Simulation summary

compound & symmetry & case & method & defect formation enthalpy ΔHf [eV] \\
\hline
PbMgSeTe & R3m & neutral Te-on-Mg antisite, 28-atom cell, from the pure elements & r2SCAN & 3.43 \\
hafnium trialuminide & C2/m, monoclinic & V_Al⁰ center (site 2 of 3), 32-atom cell, Al-rich growth conditions & PBEsol & 1.91 \\